DFT results

The reaction O-H* + MoO2Cl2 → O-MoO2Cl* + HCl at a full inhibitor layer of iodoethane (bound by EtI + H* → C2H5* + HI; 4.5 per nm²) on amorphous Al2O3 with 7.2 OH/nm² (1.11 nm² surface unit cell) was studied in r2SCAN+rVV10 (remark: not checked against measurements; a higher saddle may lie on the way; an unconfirmed saddle; one patch of a glass that a learned potential made; the slab has a lower form), where its transition-state energy relative to the separated reactants equals -0.54 eV and its E_a from the adsorbed state equals 0.46 eV.

The reaction [C4H9S]* + MoCl5 → Cl* + [C4H9S]MoCl4 at a full inhibitor layer of butanethiol (bound by BuSH → C4H9S* + H*; 0.7 per nm²) on dried a-SiO2 substrate with strained Si exposed at the surface and free OH at 1.4 groups/nm² (1.45 nm² surface unit cell) was studied in rev-vdW-DF2//r2SCAN+rVV10 (remark: not checked against measurements; an unconfirmed saddle; one patch of a glass that a learned potential made; the slab has a lower form), where its transition-state energy relative to the separated reactants equals 0.07 eV and its E_a from the adsorbed state equals 0.80 eV.